First-principles data

With optB88-vdW//rev-vdW-DF2, we obtain for SiHI<sub>2</sub> adsorbate on the Si-terminated (011) surface of PtSi (axis setting b < a < c) precovered with 6.3 Cl atoms per nm² (1.58 nm² cell) (remark: the same calculation in rev-vdW-DF2 missed its lab check on clean surfaces) a formation energy taking HI(g), SiH<sub>4</sub>(g) and H<sub>2</sub>(g) as reference states of -1.46 eV and a coverage-induced change in adsorption energy from the clean surface (positive if weaker) of 1.26 eV. Calculations on the reaction Ti(CH3)2Cp2* → Ti(cyclo[CCHCHCHCH])(CH3)2(Cp)* + H* on Si/Ti-terminated C54-TiSi2(131) (axes a < b < c) with optB88-vdW//rev-vdW-DF2 (remark: this method puts whole depositions too far uphill; an adsorbate's ring lies on the surface, and has nearly left its metal) yield a ΔE<sub>r</sub> (each adsorbed species calculated separately) of -0.01 eV. With transition-state theory on r2SCAN+rVV10, we obtain for the reaction AlMe* → Al* + Me* (further dissociation; following AlMe3 → AlMe2* + Me* and then AlMe2* → AlMe* + Me*; the grafted Al is bonded to three Co of the surface) on Co(0001) surface, no adsorbates or surface termination groups (0.84 nm² cell) (remark: not checked against measurements) a common logarithm of the reaction rate constant over the barrier (s⁻¹) at T = 100 °C of -4.9, a common logarithm of the reaction rate constant over the barrier (s⁻¹) at T = 200 °C of -1.3, a common logarithm of the reaction rate constant over the barrier (s⁻¹) at T = 300 °C of 1.0 and a common logarithm of the reaction rate constant over the barrier (s⁻¹) at T = 400 °C of 2.6. Calculations on the elementary step cyclo[CCH(O)CH<sub>2</sub>CH<sub>2</sub>CCHCH<sub>2</sub>CH<sub>2</sub>]* → cyclo[CCCH<sub>2</sub>CH<sub>2</sub>CCH(O)CH<sub>2</sub>CH<sub>2</sub>]* + H* on the Ir(100) surface with optB88-vdW//rev-vdW-DF2 (remark: not checked against measurements) yield a ΔE<sub>r</sub> (each adsorbed species calculated separately) of -0.42 eV. With r2SCAN, we obtain for Sc incorporated on the Zr sublattice (Sc<sub>Zr</sub>) in monoclinic ZrO<sub>2</sub> (space group P2<sub>1</sub>/c) (net spin 1 μB at charge 0 and 0 μB at charge -1) (remark: the same atoms are lower as another defect; depends on the cell's size; the host also self-traps holes; such energies were too low in their lab check) a vertical photoionization energy for hole emission from charge state 0 of 0.41 eV. With PBE0-D3(BJ)/SMD//B3LYP-D4, we obtain for the aqueous cleavage of the Si-O bond of SiH(CH<sub>3</sub>)<sub>2</sub>-OSiH<sub>3</sub> (a cluster model of a silylated oxide or low-k film) by water (helped by H<sub>3</sub>PO<sub>4</sub>) (3 further explicit waters, etchant at 1 mol/L, associative path) (remark: this method missed its lab check; in ωB97M-V/SMD it lies below a neighboring minimum, so is no barrier from that side) a ΔG(separated reactants → TS2) for Si–O bond cleavage with transfer of hydrogen at 25 °C of 91.7 kJ/mol. Calculations on an O atom (bonded to 3 In and 1 Zn; 3.29 Å from the defect) at two interstitial H from a split H2 (charge 0; as one H on metal and a hydroxyl; the metals nearest to either H are Zn at 1.6 Å, In at 2.7 Å, In at 2.8 Å, Zn at 2.8 Å and In at 3.1 Å) in a-InGaZnO (In:Ga:Zn = 2:1:2) with r2SCAN (remark: not checked against measurements; a learned potential made the glass; with the core hole its sign may differ) yield an initial-state O 1s binding energy relative to the average for oxygen in the defect-free film of 0.20 eV and a defect-induced initial-state shift in the O 1s binding energy of the same atom of -0.23 eV. Calculations on Fe diffusion via vacancies in Al (space group Fm-3m) (on Al's site, paired with a vacancy of Al) with optB86b-vdW on r2SCAN geometries (remark: not checked against measurements) yield a migration barrier in all three dimensions of 1.26 eV, a highest transition-state energy among the impurity hops, referenced to the ground-state impurity–vacancy complex of 1.26 eV and an impurity–vacancy binding energy (positive if attractive) of -0.01 eV. Calculations on an unsupported (-111) nanosheet comprising 6 cationic layers of m-ZrO<sub>2</sub> (P21/c) (bare, doped with 2 Dy for Zr and 1 O vacancy per 44 Å² cell, dopants in the outermost cation layer) with r2SCAN+rVV10 (remark: this method missed its lab check) yield a segregation energy per Dy atom from the film center, negative if favored of -0.974 eV per Dy. With PBEsol, we obtain for the polar Pca2₁ phase of HfO<sub>2</sub> with 3.12 cat.% Mg and 3.12 cat.% Mo (stress-free, one quasi-random Hf30MgMoO64 cell, uniform polarization reversal through the tetragonal structure) (remark: not checked against measurements) a polarization switching barrier of 60.4 meV per formula unit, an E<sub>reversed</sub> − E<sub>initial</sub> (dopants fixed in place) of -1.2 meV per formula unit and a c-axis spontaneous polarization, half the polarization change on switching of 53.7 μC cm⁻². With r2SCAN, we obtain for a Si–Hf defect pair (Si<sub>N</sub>–Hf<sub>Si</sub>) in β-Si<sub>3</sub>N<sub>4</sub> (charge +3, on the N site with 3 Si at 1.73 to 1.74 Å) (remark: the vacancy's electrons may be shared out unevenly) an average net Bader charge of 3 nitrogen atoms at a distance of 3.4 Å from the defect centre of -2.30 e and a net Bader charge of one nitrogen atom located 4.5 Å from the centre of the defect of -2.34 e. Calculations on a vacancy–N defect pair (V<sub>Al</sub>–N<sub>O</sub>) in theta-Al<sub>2</sub>O<sub>3</sub> (charge +3, spin 1/2, on the Al site with 4 O at a mean 1.77 Å and the O site with 3 Al at a mean 1.83 Å, about Cs symmetry, nucleus: N with 3 O at 1.32 to 1.34 Å, part of the defect and with the most spin) with r2SCAN on HSE06 geometries yield a C<sub>Q</sub>(¹⁴N) of -5.84 MHz and a local spin population from Voronoi analysis of 0.477 electrons. Calculations on the reaction AlH(CH3)2* → AlH(CH3)* + CH3* on Al/Sc-terminated Al3Sc(111) precovered with 2.5 acac per nm² (2.03 nm² cell, acac: acetylacetonate) with harmonic transition-state theory on rev-vdW-DF2 (remark: this method missed its lab check on clean surfaces' barriers) yield a log10 of the forward rate constant in s⁻¹ at 200 °C of 8.5, a log10 of the forward rate constant in s⁻¹ at 300 °C of 9.2, a log10 of the forward rate constant in s⁻¹ at 400 °C of 9.7, a log10 of the site-normalized backward rate constant in s⁻¹ at unit coverages, 300 °C of 5.4 and a log10(reaction probability per collision from the gas) at 300 °C, site blocking by the layer ignored of 0.0. Calculations on O vacancy near the amorphous HfO<sub>2</sub>/amorphous In<sub>2</sub>O<sub>3</sub> interface (0.6 Å into the amorphous In2O3 from interface 1, at a site bonded to 1 Hf + 2 In) with HSE06 (remark: one site in one model; one charge is only metastable; the glass itself may hold the carrier; a lower state of another sort isn't counted; a lower structure may be missing; this method missed its lab check; includes rebonding) yield a vertical charge transition level above the VBM of amorphous In<sub>2</sub>O<sub>3</sub> (charge +1 → +2) of 0.95 eV, a Franck-Condon relaxation energy in charge state +2 after the vertical transition from +1 of 1.88 eV and a mass-weighted structural difference between the equilibrium geometries in charge states +2 and +1 of 12.0 amu^½ Å. With PBE0-D4//rev-vdW-DF2, we obtain for solid Zr(iPr-amd)2Cl2 (molecular crystal, space group P21/c, 8 formula units per primitive cell) (remark: the same calculation in rev-vdW-DF2 missed its lab check on differences between like compounds) a static sublimation energy without vibrational contributions of 115.1 kJ/mol, a sublimation enthalpy at 298 K, estimated as the static lattice energy magnitude minus 2RT of 110.1 kJ/mol and a D4 term of the sublimation energy excluding zero-point and thermal effects of 126.6 kJ/mol. Calculations on an O atom (bonded to 3 In and 1 Zn; 2.79 Å from the defect) at interstitial H (charge -1; as a hydroxyl; nearest metals In at 2.6 Å, In at 2.7 Å, In at 2.7 Å, In at 2.7 Å and In at 2.7 Å) in a-InGaZnO (In:Ga:Zn = 4:1:1) with HSE06 on r2SCAN geometries (remark: such values missed their lab check; a learned potential made the glass; the structure isn't a minimum in HSE06; it may ionize in a larger cell; metals trap two of the electrons, and in HSE06 such forms are almost never as stable as charge +1) yield a ¹⁷O C_Q of 1.87 MHz. With r2SCAN+rVV10, we obtain for NaCl-type MgO with 12 Be substituted for Mg per 16 formula units (lowest arrangement found, stress-free, space group C2/m) (remark: not checked against measurements; the rock-salt cell is probably only metastable; the structure is a saddle, not a minimum) an average bond length at the Be sites of 1.743 angstrom, a shortest nearest-neighbour bond length at Be sites of 1.605 angstrom, a Be-site ECoN of 4.3, a greatest distance of any Be atom from its ideal site of 0.48 angstrom, an average bond length at the Mg sites of 2.022 angstrom and a shortest nearest-neighbour bond length at Mg sites of 1.958 angstrom. With HSE06 on r2SCAN+rVV10 geometries, we obtain for monoclinic P21/c Hf<sub>0.75</sub>Zr<sub>0.25</sub>O<sub>2</sub> with 12.5% cation-site Ga doping and 3.12% of O sites vacant for charge compensation (stress-free, one quasi-random Hf21Zr7Ga4O62 cell) (remark: not checked against measurements) a ΔE<sub>HOMO</sub> relative to the polar Pca2_1 phase, aligned at the anions of 0.10 eV and a conduction band edge relative to that of the polar Pca21 phase, with levels aligned at the anions of -0.12 eV. Calculations on one F atom on free-standing graphene with a six-atom hole (one ring) whose 6 rim atoms each carry one F with r2SCAN+rVV10 (remark: the atom probably desorbs more easily than it passes; changing places with one of the sheet's atoms may be far easier; changing places with one of the sheet's atoms is probably far easier) yield a ZPE correction to E<sub>a</sub> for passing through the sheet, from the adsorbed configuration of -0.03 eV. Calculations on 2L WSi<sub>2</sub>N<sub>4</sub> (parallel, AbBcBbA BcCaCcB) (under a vertical pressure of 8 GPa, sites lettered from the bottom, anions in capitals) with rev-vdW-DF2 (remark: not checked against measurements) yield a computed band gap of 1.57 eV. Calculations on the band of the symmetric Hf-O stretch of O bonded to two Hf and Mo (mixed with the antisymmetric Mo-F stretch of F bonded to Hf and Mo; Hf-O stretch of OH bonded to two Hf; one mode per cell) at the reacting site before the step O-MoF5* + H2O → O-MoF4(OH)* + HF (earlier: MoF6 binds at O-H and loses F as HF) on HfO<sub>2</sub>(-111) (monoclinic, hydroxylated, terminal OH 2.3/nm², bridging OH 2.3/nm²) (1.3 nm² cell) with rev-vdW-DF2 (remark: other bonds also changed, which the equation doesn't show) yield a bond length averaged over the stretching bonds of 2.168 angstrom. With rev-vdW-DF2, we obtain for an ordered monolayer of the sulfonic acid C10H5F17O3S (R-SO3H → RSO3* + ½ H2, R = 1H,1H,2H,2H-perfluorodecyl) on Mo(110) (clean surface) (3.58 molecules per nm², 1 per cell) (remark: this kind of calculation missed its lab check; such tilts were far too large) an inclination of the molecular tails to the surface normal of 26 deg. With r2SCAN, we obtain for a freestanding [100]-oriented nanowire, 0.47 nm in diameter, of Al<sub>3</sub>Hf (space group I4/mmm) (D022 structure, 4 atoms per repeat, as Al3Hf) (remark: this method missed its lab check on elements' work functions; magnetic here, unlike the bulk, perhaps spuriously) an electron work function of 3.86 eV. Calculations on monoclinic P21/c Hf<sub>0.75</sub>Zr<sub>0.25</sub>O<sub>2</sub> with 6.25% cation-site Gd doping and 1.56% of O sites vacant for charge compensation (stress-free, one quasi-random Hf23Zr7Gd2O63 cell) with r2SCAN+rVV10 (remark: not checked against measurements) yield a VRH bulk modulus of 193 GPa and a Hill-averaged shear modulus of 94 GPa. With HSE06//r2SCAN+rVV10, we obtain for the siloxane-bridged (0001) surface of α-quartz SiO<sub>2</sub>, initially bare, after substitution of 2 Cl for each of 4.9 O atoms per nm² (1.44 nm² cell) (remark: a rebuilt layer, which a real surface needn't reach) a vacuum-referenced VBM of the slab's upper half of -9.02 eV and a lowest empty level of the top half of the slab, measured from vacuum of -1.43 eV. With HSE06, we obtain for Al incorporated on the Si sublattice (Al<sub>Si</sub>) in Si<sub>2</sub>CN<sub>4</sub> (space group Aea2) (remark: a further charge may be stable; not checked against measurements) a max. stable charge state q of 0.00 e. Calculations on the gas-phase proton-transfer reaction WCl<sub>6</sub> + CH<sub>3</sub>SH → W(CH<sub>3</sub>S)Cl<sub>5</sub> + HCl with transition-state theory with Eckart tunneling on ωB97M-V//ωB97X-D3(BJ) (ωB97X-V for some structures) (remark: this method missed its lab check on rates) yield a base-10 logarithm of the limiting high-pressure rate constant k<sub>∞</sub> in cm³ molecule⁻¹ s⁻¹ at 100 °C of -26.0, a base-10 logarithm of the limiting high-pressure rate constant k<sub>∞</sub> in cm³ molecule⁻¹ s⁻¹ at 200 °C of -23.4, a base-10 logarithm of the limiting high-pressure rate constant k<sub>∞</sub> in cm³ molecule⁻¹ s⁻¹ at 300 °C of -21.7 and a base-10 logarithm of the limiting high-pressure rate constant k<sub>∞</sub> in cm³ molecule⁻¹ s⁻¹ at 400 °C of -20.4. With LAK on r2SCAN geometries, we obtain for a Zn atom (bonded to 4 O; 2.91 Å from the defect) at an O vacancy with one H 2.0 Å away (charge -1; as H on metal; the missing O was bonded to 1 In and 2 Ga; the metals nearest to the vacant site are Ga at 1.5 Å, In at 1.6 Å, Ga at 2.3 Å, Ga at 3.3 Å and Zn at 3.6 Å) in amorphous In-Ga-Zn oxide (In:Ga:Zn = 1:4:1) (remark: such values missed their lab check; a learned potential made the glass; metals trap two of the electrons, and in HSE06 such forms are almost never as stable as charge +1) a ⁶⁷Zn C_Q of -22.2 MHz. With binary-encounter-Bethe (BEB) theory on Hartree-Fock orbitals with an ωB97M-V threshold, we obtain for gaseous AlEt3 (name: triethylaluminium) (remark: this method missed its lab check) a σ<sub>max</sub> (total electron-impact ionization) of 20.5 Å². With r2SCAN, we obtain for a Ga atom (bonded to 4 O; 2.66 Å from the defect) at an O vacancy holding two H (charge 0; as two H on metals; the missing O was bonded to 1 Ga and 3 Zn; nearest metals Zn at 1.6 Å, Ga at 2.0 Å, Zn at 2.2 Å, Zn at 2.3 Å and Ga at 3.3 Å) in amorphous gallium zinc oxide with an atomic Ga:Zn ratio of 1:5 (remark: such values missed their lab check; a learned potential made the glass) a ⁷¹Ga quadrupole coupling C_Q (eQV_zz/h) of 14.8 MHz and an EFG tensor asymmetry of 0.23. With r2SCAN+rVV10 on rescaled PBEsol geometries, we obtain for the step running along the [011] direction on the (100) facet of Ni (space group Fm-3m) (unreconstructed, one layer high) (remark: this method missed its lab check) a step formation energy β per unit length extrapolated to infinite terrace width from 3.7–13.5 Å wide terraces of 72.7 meV/Å. Calculations on gaseous V(SiMe3)Cl3 (name: trichloro(trimethylsilyl)vanadium) with binary-encounter-Bethe (BEB) theory on G0W0 levels//ωB97X-D3(BJ) (remark: not checked against measurements) yield a σ<sub>max</sub> (total electron-impact ionization) of 27.0 Å² and an electron energy at the ionization cross section maximum of 70 eV.